Simulation summary

GGA-PBE gives cubic VAg3S4 (P-43m) a crystallographic density Dx of 3.83 g/cm^3, an energy relative to the most stable decomposition products of -28 meV per atom and an atomisation energy per atom of 3.56 eV per atom. GGA-PBE gives monoclinic Ta3N4 (P21/m) a crystallographic density Dx of 13.60 g/cm^3, an energy relative to the most stable decomposition products of -15 meV per atom, an atomisation energy per atom of 7.61 eV per atom and a DOS(EF) of 0.23 per eV per atom. r²SCAN gives hexagonal WCaN2 (P63/mmc) a crystallographic density Dx of 9.34 g/cm^3, an energy relative to the most stable decomposition products of 11 meV per atom and an atomisation energy per atom of 5.99 eV per atom. r²SCAN gives Mo3Se2S4 (Cmcm) a crystallographic density Dx of 5.30 g/cm^3, an energy relative to the most stable decomposition products of -2 meV per atom and an atomisation energy per atom of 4.65 eV per atom. r²SCAN predicts that CoFeVO4 (Imma) has a crystallographic density Dx of 5.21 g/cm^3, an atomisation energy per atom of 5.53 eV per atom and a DOS(EF) of 0.20 per eV per atom. When WS2 (C7, P63/mmc) is measured, the density is 7.5 g/cm³. When WS2 (P63/mmc) is measured, the cohesive energy is 5.71 eV per atom (heats of formation). GGA-PBE predicts that monoclinic WS2 (Pm) has a crystallographic density Dx of 6.14 g/cm^3, an energy relative to the most stable decomposition products of 137 meV per atom, an atomisation energy per atom of 5.53 eV per atom and a DOS(EF) of 0.19 per eV per atom. r²SCAN+U predicts that trigonal Fe2AgKO4 (P-3m1) has a crystallographic density Dx of 5.35 g/cm^3 and an energy relative to the most stable decomposition products of 64 meV per atom. r²SCAN+U gives monoclinic VO2F (Cc) a crystallographic density Dx of 3.48 g/cm^3 and an energy relative to the most stable decomposition products of -6 meV per atom. r²SCAN gives PbVO3 (P4mm) a crystallographic density Dx of 7.44 g/cm^3, an energy relative to the most stable decomposition products of 25 meV per atom and an atomisation energy per atom of 5.33 eV per atom. r²SCAN gives tetragonal CaRbCl2F (P4/mmm) a crystallographic density Dx of 2.73 g/cm^3, an energy relative to the most stable decomposition products of 46 meV per atom and an atomisation energy per atom of 4.22 eV per atom. r²SCAN gives rhombohedral Ta2CuS4 (R3m) a crystallographic density Dx of 7.31 g/cm^3, an energy relative to the most stable decomposition products of 24 meV per atom, an atomisation energy per atom of 5.57 eV per atom and a DOS(EF) of 0.31 per eV per atom. r²SCAN+U predicts that cubic TiFe3Ba4O12 (Im-3) has a crystallographic density Dx of 6.31 g/cm^3 and an energy relative to the most stable decomposition products of 47 meV per atom. r²SCAN+U gives NaFe2O4 (P-1) a crystallographic density Dx of 3.94 g/cm^3 and an energy relative to the most stable decomposition products of 56 meV per atom. As measured, GaAgTe2 (I-42d) has a density of 6.08 g/cm³ (chalcopyrite, 298 K) and a cohesive energy of 2.81 eV per atom (heat of atomization). r²SCAN gives chalcopyrite GaAgTe2 a crystallographic density Dx of 5.85 g/cm^3, an energy relative to the most stable decomposition products of -43 meV per atom and an atomisation energy per atom of 2.90 eV per atom. GGA-PBE gives monoclinic GeTe2O6 (P21) a crystallographic density Dx of 5.17 g/cm^3, an energy relative to the most stable decomposition products of 41 meV per atom and an atomisation energy per atom of 4.19 eV per atom. GGA-PBE predicts that tetragonal TmOI (P4/nmm) has a crystallographic density Dx of 6.63 g/cm^3 and an energy relative to the most stable decomposition products of -80 meV per atom. r²SCAN+rVV10 predicts that tetragonal RuY2Te2 (I-42d) has a crystallographic density Dx of 6.88 g/cm^3, an energy relative to the most stable decomposition products of 162 meV per atom, an atomisation energy per atom of 5.20 eV per atom and a DOS(EF) of 0.10 per eV per atom. r²SCAN+U gives cubic CoLiRb2F6 (Fm-3m) a crystallographic density Dx of 4.28 g/cm^3 and an energy relative to the most stable decomposition products of -9 meV per atom. r²SCAN+U gives rhombohedral ZrMnCl6 (R-3) a crystallographic density Dx of 2.47 g/cm^3 and an energy relative to the most stable decomposition products of 51 meV per atom. r²SCAN+rVV10 gives rhombohedral ThPrAsSe (R3m) a crystallographic density Dx of 8.10 g/cm^3, an energy relative to the most stable decomposition products of 25 meV per atom and a DOS(EF) of 0.49 per eV per atom. GGA-PBE gives hexagonal Ce3Si5P (P-62m) a crystallographic density Dx of 5.56 g/cm^3, an energy relative to the most stable decomposition products of 77 meV per atom, an atomisation energy per atom of 5.07 eV per atom and a DOS(EF) of 1.24 per eV per atom. r²SCAN+rVV10 predicts that Sc3SeI7 (P3m1) has a crystallographic density Dx of 4.73 g/cm^3, an energy relative to the most stable decomposition products of 21 meV per atom and an atomisation energy per atom of 3.82 eV per atom. r²SCAN+rVV10 predicts that hexagonal FeSrOSe (P63mc) has a crystallographic density Dx of 4.90 g/cm^3, an energy relative to the most stable decomposition products of 110 meV per atom and an atomisation energy per atom of 4.92 eV per atom. r²SCAN gives KAgFe2Te4 (P2) a crystallographic density Dx of 4.64 g/cm^3, an energy relative to the most stable decomposition products of 6 meV per atom and an atomisation energy per atom of 3.13 eV per atom.